Computed values

optB88-vdW//r2SCAN+rVV10 run on bare Mo(110), triisobutylaluminium adsorbed on a full inhibitor layer of (dimethylamino)trimethylsilane (bound by SiMe3(NMe2) → SiC5H14N* + ½ H2; 2.0 per nm²), less one molecule per cell,, 1.54 nm² cell (remark: not checked against measurements) finished: adsorption energy for molecular (undissociated) adsorption, negative if favourable = -2.12 eV
rev-vdW-DF2//r2SCAN+rVV10 run on amorphous SiO2 with 4.1 OH per nm², Si(NCO)4 adsorbed on a full inhibitor layer of (dimethylamino)trimethylsilane (bound by SiMe3(NMe2) + H* → SiC3H9* + C2H7N; 2.8 per nm²), 1.45 nm² cell (remark: not checked against measurements; one patch of a glass that a learned potential made; the slab has a lower form) finished: adsorption energy for molecular (undissociated) adsorption, negative if favourable = -0.60 eV
optB88-vdW//r2SCAN+rVV10 run on disordered RuO2 layer on Ru(0001), with 3.8 OH per nm² (a model of ruthenium's native oxide), bis(ethylcyclopentadienyl)ruthenium adsorbed on a full inhibitor layer of butylphosphonic acid (bound by BuPO3H2 + OH* → PC4H10O3* + H2O; 3.8 per nm²), 1.57 nm² cell (remark: not checked against measurements; its electronic state is in doubt; one patch of a glass that a learned potential made) finished: adsorption energy for molecular (undissociated) adsorption, negative if favourable = -1.12 eV
r2SCAN+rVV10 run on amorphous Si3N4 with 4.3 NH2 and 4.3 NH per nm², carrying the product of N-H* + MoO2(acac)2 → N-MoO2(acac)* + Hacac, H2 adsorbed, 2.33 nm² of surface per supercell (remark: not checked against measurements; one patch of a glass that a learned potential made; the precursor's own reaction is doubtful; the reference surface relaxed to a lower form; the slab has a lower form) finished: adsorption energy for molecular (undissociated) adsorption, negative if favourable = -0.06 eV
optB88-vdW//r2SCAN+rVV10 run on W(110) (clean surface), tetrakis(dimethylamido)hafnium adsorbed on a full inhibitor layer of FC6H4NH2 (bound by FC6H4NH2 → C6H5NF* + ½ H2; 2.7 per nm²), less one molecule per cell,, 1.48 nm² of surface per supercell (remark: not checked against measurements) finished: adsorption energy for molecular (undissociated) adsorption, negative if favourable = -1.20 eV
r2SCAN+rVV10 run on amorphous MoO3 with 4.1 OH per nm² (a model of molybdenum's native oxide), MoO2Cl2 adsorbed on a full inhibitor layer of ethanol (bound by EtOH + OH* → C2H5O* + H2O; 3.4 per nm²), 1.46 nm² cell (remark: not checked against measurements; one patch of a glass that a learned potential made) finished: adsorption energy for molecular (undissociated) adsorption, negative if favourable = -0.85 eV
optB88-vdW//r2SCAN+rVV10 run on Ru(0001) (clean surface), bis(acetylacetonato)dioxomolybdenum adsorbed, 1.57 nm² of surface per supercell (remark: not checked against measurements; a bond of the adsorbed molecule is much longer than in the gas) finished: adsorption energy for molecular (undissociated) adsorption, negative if favourable = -3.15 eV
HSE06-D3(BJ)//r2SCAN+rVV10 run on bare amorphous Al2O3 surface, tricarbonyl(trimethylenemethane)ruthenium adsorbed on a full inhibitor layer of (dimethylamino)trimethylsilane (bound by SiMe3(NMe2) → SiC4H12N* + CH3*; 0.9 per nm²), 1.11 nm² of surface per supercell (remark: not checked against measurements; one patch of a glass that a learned potential made) finished: adsorption energy for molecular (undissociated) adsorption, negative if favourable = -1.01 eV
HSE06-D3(BJ)//r2SCAN+rVV10 run on hydroxylated monoclinic ZrO2 (-111) surface with a bridging OH density of 4.5 nm⁻², tetrakis(dimethylamido)zirconium adsorbed on a full inhibitor layer of butanethiol (bound by BuSH + OH* → C4H9S* + H2O; 3.0 per nm²), less one molecule per cell,, 1.33 nm² of surface per supercell (remark: not checked against measurements; it binds more strongly between the inhibitors) finished: adsorption energy for molecular (undissociated) adsorption, negative if favourable = -1.69 eV
HSE06-D3(BJ)//r2SCAN+rVV10 run on amorphous HfO2 with 6.7 OH/nm² after Ru(chd)(CO)3 → Ru(chd)(CO)2* + CO, H2 adsorbed, 1.19 nm² of surface per supercell (remark: not checked against measurements; one patch of a glass that a learned potential made) finished: adsorption energy for molecular (undissociated) adsorption, negative if favourable = -0.12 eV
rev-vdW-DF2//r2SCAN+rVV10 run on amorphous WO3 with 4.1 OH per nm² (a model of tungsten's native oxide), carrying the product of O-H* + Ru(dmbd)(CO)3 → O-Ru(CO)3(dmbd·H)*, H2 adsorbed, 1.46 nm² of surface per supercell (remark: not checked against measurements; one patch of a glass that a learned potential made) finished: adsorption energy for molecular (undissociated) adsorption, negative if favourable = -0.12 eV
r2SCAN+rVV10 run on bare TiN(100) slab, bis(acetylacetonato)dicarbonylruthenium adsorbed on a full inhibitor layer of aniline (bound by aniline → C6H6N* + ½ H2; 4.5 per nm²), less one molecule per cell,, 1.78 nm² of surface per supercell (remark: not checked against measurements) finished: adsorption energy for molecular (undissociated) adsorption, negative if favourable = -0.86 eV
optB88-vdW//r2SCAN+rVV10 run on Cu(111) (clean surface), bis(ethylcyclopentadienyl)ruthenium adsorbed on a full inhibitor layer of 1,2,4-triazole (bound by triazole → C2H2N3* + ½ H2; 5.4 per nm²), 1.48 nm² of surface per supercell (remark: not checked against measurements) finished: adsorption energy for molecular (undissociated) adsorption, negative if favourable = -1.09 eV
optB88-vdW//r2SCAN+rVV10 run on bare C54-phase TiSi2(001), MoO2Cl2 adsorbed on a full inhibitor layer of butylphosphonic acid (bound by BuPO3H2 → PC4H10O3* + H*; 3.8 per nm²), less one molecule per cell,, 1.57 nm² of surface per supercell (remark: not checked against measurements; includes a rearrangement of the surface; the slab has a lower form) finished: adsorption energy for molecular (undissociated) adsorption, negative if favourable = -1.57 eV
r2SCAN+rVV10 run on H-terminated 4H-SiC(0001) (one H per surface Si atom), tricarbonyl(2,3-dimethylbutadiene)ruthenium adsorbed, 0.98 nm² of surface per supercell (remark: not checked against measurements; on the hexagonally stacked one of this polytype's two terraces) finished: adsorption energy for molecular (undissociated) adsorption, negative if favourable = -0.44 eV
optB88-vdW//r2SCAN+rVV10 run on wurtzite CoO(0001) with 5.7 bridging OH per nm² (a model of cobalt's native oxide), bis(ethylcyclopentadienyl)ruthenium adsorbed on a full inhibitor layer of (dimethylamino)trimethylsilane (bound by SiMe3(NMe2) + H* → SiC3H9* + C2H7N; 2.8 per nm²), less one molecule per cell,, 1.40 nm² cell (remark: not checked against measurements; this method nearly closes the oxide's gap) finished: adsorption energy for molecular (undissociated) adsorption, negative if favourable = -1.18 eV
optB88-vdW//r2SCAN+rVV10 run on Si0.5Ge0.5(100)-(2×1), with one H on each dimer atom, tetrakis(ethylmethylamido)hafnium adsorbed, 1.22 nm² cell (remark: not checked against measurements; crowded by its periodic images; one random arrangement of the alloy) finished: adsorption energy for molecular (undissociated) adsorption, negative if favourable = -1.10 eV
HSE06-D3(BJ)//r2SCAN+rVV10 run on Cu2O(100) with 5.6 bridging OH per nm² (a model of copper's native oxide), carrying the product of O-H* + RuCpEt(CO)2 → O-RuEt(CO)2* + CpH, H2 adsorbed, 1.43 nm² of surface per supercell (remark: not checked against measurements; the precursor's own reaction is doubtful) finished: adsorption energy for molecular (undissociated) adsorption, negative if favourable = -0.07 eV
optB88-vdW//r2SCAN+rVV10 run on CoSi2(111) terminating in a Si-Co-Si sandwich layer, without adsorbates, MoO2Cl2 adsorbed on a full inhibitor layer of (dimethylamino)trimethylsilane (bound by SiMe3(NMe2) → SiC5H14N* + H*; 2.7 per nm²), less one molecule per cell,, 1.10 nm² of surface per supercell (remark: not checked against measurements) finished: adsorption energy for molecular (undissociated) adsorption, negative if favourable = -2.37 eV
rev-vdW-DF2//r2SCAN+rVV10 run on amorphous TiO2 slab with a surface OH density of 4.1 nm⁻² after a single ligand exchange between Mo(NMe2)4 and O-H* giving O-Mo(NMe2)3* and Me2NH, H2 adsorbed, 1.46 nm² of surface per supercell (remark: not checked against measurements; one patch of a glass that a learned potential made; the precursor's own reaction is doubtful) finished: adsorption energy for molecular (undissociated) adsorption, negative if favourable = -0.05 eV